| Crystal | Symmetry | System | Method | Remark | Average electron speed at the Fermi level [10⁵ m/s] |
|---|---|---|---|---|---|
| ZnAu | P6̄m2, No. 187 | on the lattice of AuAl | HSE12s | doubtful | 11.38 |
| GaInSb₂ | P2/m, No. 10 | on the lattice of InAuSb2 | mBEEF | doubtful | 8.742 |